DFT results

V_As close to the interface of Al₂O₃ and As-terminated In₀.₅Ga₀.₅As(001), 1.1 Å into the In0.5Ga0.5As from interface 1, the upper As-terminated (001) face of In0.5Ga0.5As against Al2O3, at a site bonded to 1 Al + 1 Ga + 1 In by HISS (remark: one site in one model; not converged with the cell's size; the same calculation in HSE06 missed its lab check) => transition level above valence band of In0.5Ga0.5As (+3/+1) 0.39 eV